compound	symmetry	functional	remark	result
Ba2InSe5Y	Cmc21	r²SCAN	signs depend on the cell's orientation	frequency-doubling coefficient d31 -21.0 pm/V; frequency-doubling coefficient d32 4.18 pm/V; frequency-doubling coefficient d33 2.53 pm/V
Sc2(SeO3)3·3H2O	R3c	r²SCAN	signs depend on the cell's orientation	frequency-doubling coefficient d33 -2.89 pm/V; frequency-doubling coefficient d31 0.78 pm/V; frequency-doubling coefficient d22 -0.20 pm/V
BaCaZr2O6	Imm2	r²SCAN	signs depend on the cell's orientation	frequency-doubling coefficient d33 -3.12 pm/V; frequency-doubling coefficient d31 1.28 pm/V; frequency-doubling coefficient d32 0.92 pm/V
BCu2GaSe4	I-4	r²SCAN	signs depend on the cell's orientation	frequency-doubling coefficient d31 -44.0 pm/V; frequency-doubling coefficient d14 -28.2 pm/V
CaHfO6SrTi	F-43m	r²SCAN	signs depend on the cell's orientation	frequency-doubling coefficient d14 0.31 pm/V
alpha-B2O3	P3121	r²SCAN	signs depend on the cell's orientation	frequency-doubling coefficient d11 -1.53 pm/V
Sb2Se5Sn	P1	r²SCAN	signs depend on the cell's orientation	frequency-doubling coefficient d32 -22.7 pm/V; frequency-doubling coefficient d33 -20.3 pm/V; frequency-doubling coefficient d13 13.8 pm/V; frequency-doubling coefficient d11 13.7 pm/V; frequency-doubling coefficient d23 -13.4 pm/V; frequency-doubling coefficient d16 10.5 pm/V
MgS4Y2	Cmc21	r²SCAN	signs depend on the cell's orientation	frequency-doubling coefficient d31 6.58 pm/V; frequency-doubling coefficient d33 -1.57 pm/V; frequency-doubling coefficient d32 -1.11 pm/V
F5GaMg	C2221	r²SCAN	signs depend on the cell's orientation	frequency-doubling coefficient d14 -0.02 pm/V
BiFMgO2	P4mm	r²SCAN	signs depend on the cell's orientation	frequency-doubling coefficient d33 -5.03 pm/V; frequency-doubling coefficient d31 2.93 pm/V
CuGaI4	I-4	r²SCAN	signs depend on the cell's orientation	frequency-doubling coefficient d14 -20.0 pm/V; frequency-doubling coefficient d31 13.9 pm/V
AgCuGa2O4	P-6m2	r²SCAN	signs depend on the cell's orientation	frequency-doubling coefficient d22 2.60 pm/V
Ag2BaS3SeSi	P1	r²SCAN	signs depend on the cell's orientation	frequency-doubling coefficient d33 1.28 pm/V; frequency-doubling coefficient d16 -0.57 pm/V; frequency-doubling coefficient d32 -0.53 pm/V; frequency-doubling coefficient d14 -0.35 pm/V
Nd2(C3H2O6)3·6H2O	R32	r²SCAN	signs depend on the cell's orientation	frequency-doubling coefficient d11 1.04 pm/V
As2Ca2Cd	Cmc21	r²SCAN	signs depend on the cell's orientation	frequency-doubling coefficient d33 -23.8 pm/V; frequency-doubling coefficient d31 11.1 pm/V; frequency-doubling coefficient d32 -10.8 pm/V
selenium monosulfide	C2	r²SCAN	signs depend on the cell's orientation	frequency-doubling coefficient d14 24.8 pm/V; frequency-doubling coefficient d22 11.5 pm/V; frequency-doubling coefficient d16 -5.89 pm/V; frequency-doubling coefficient d23 4.44 pm/V
BeMgTe2	P-4m2	r²SCAN	signs depend on the cell's orientation	frequency-doubling coefficient d31 -6.99 pm/V
Pb3ZrTi2O9	Cm	r²SCAN	signs depend on the cell's orientation	frequency-doubling coefficient d33 -12.6 pm/V; frequency-doubling coefficient d12 -11.8 pm/V; frequency-doubling coefficient d11 -11.1 pm/V; frequency-doubling coefficient d31 8.86 pm/V; frequency-doubling coefficient d32 -8.23 pm/V; frequency-doubling coefficient d13 -1.88 pm/V
BaOTeZn	P63mc	r²SCAN	signs depend on the cell's orientation	frequency-doubling coefficient d33 12.0 pm/V; frequency-doubling coefficient d31 -1.67 pm/V
InSe3	P1	r²SCAN	signs depend on the cell's orientation	frequency-doubling coefficient d12 22.1 pm/V; frequency-doubling coefficient d13 -20.6 pm/V; frequency-doubling coefficient d14 -14.0 pm/V; frequency-doubling coefficient d16 -2.93 pm/V
O5TaTe	P1	r²SCAN	signs depend on the cell's orientation	frequency-doubling coefficient d33 1.57 pm/V; frequency-doubling coefficient d14 -1.01 pm/V; frequency-doubling coefficient d32 -0.83 pm/V; frequency-doubling coefficient d22 0.06 pm/V
As4Be2SiSn	I-4	r²SCAN	signs depend on the cell's orientation	frequency-doubling coefficient d14 37.8 pm/V; frequency-doubling coefficient d31 -7.99 pm/V
AgAlSeTe	I212121	r²SCAN	signs depend on the cell's orientation	frequency-doubling coefficient d14 21.3 pm/V
Li2O6TeZr	R3	r²SCAN	signs depend on the cell's orientation	frequency-doubling coefficient d33 -3.01 pm/V; frequency-doubling coefficient d22 1.51 pm/V; frequency-doubling coefficient d31 0.86 pm/V; frequency-doubling coefficient d11 0.38 pm/V
Ge3(PO4)F3	P1	r²SCAN	signs depend on the cell's orientation	frequency-doubling coefficient d16 -0.27 pm/V; frequency-doubling coefficient d12 0.13 pm/V; frequency-doubling coefficient d22 -0.04 pm/V; frequency-doubling coefficient d14 0.04 pm/V
Ba2BiO6V	Cmc21	r²SCAN	signs depend on the cell's orientation	frequency-doubling coefficient d33 2.09 pm/V; frequency-doubling coefficient d31 -1.61 pm/V; frequency-doubling coefficient d32 -0.81 pm/V
selenium disulphide	P1	r²SCAN	signs depend on the cell's orientation	frequency-doubling coefficient d11 -3.23 pm/V; frequency-doubling coefficient d16 -2.20 pm/V; frequency-doubling coefficient d32 1.86 pm/V; frequency-doubling coefficient d31 -0.15 pm/V
pyrargyrite (silver orthothioantimonite)	-	r²SCAN	signs depend on the cell's orientation	frequency-doubling coefficient d33 -50.8 pm/V; frequency-doubling coefficient d22 -6.12 pm/V; frequency-doubling coefficient d31 5.50 pm/V
InMg2N4Ta	I-42m	r²SCAN	signs depend on the cell's orientation	frequency-doubling coefficient d14 -8.57 pm/V
ordered Mg0.2Zn0.8S	P3m1	r²SCAN	signs depend on the cell's orientation	frequency-doubling coefficient d33 -6.66 pm/V; frequency-doubling coefficient d31 3.22 pm/V; frequency-doubling coefficient d22 -1.66 pm/V
Ba2F6OTi	Cc	r²SCAN	signs depend on the cell's orientation	frequency-doubling coefficient d33 -5.51 pm/V; frequency-doubling coefficient d11 2.88 pm/V; frequency-doubling coefficient d13 2.66 pm/V; frequency-doubling coefficient d31 -2.16 pm/V; frequency-doubling coefficient d32 -1.03 pm/V; frequency-doubling coefficient d12 0.88 pm/V
FeRuSiTi	F-43m	r²SCAN	signs depend on the cell's orientation	frequency-doubling coefficient d14 57.3 pm/V